With PBEsol, we obtain for HfNbC2 (space group P4/mmm, tetragonal) an average volume per atom of 11.6 Å3/atom.
With PBE, we obtain for CuAu-ordered Ga0.5Al0.5N (remark: doubtful: it includes the strain energy of another functional's geometry) a formation energy from the elements of -0.95 eV per atom.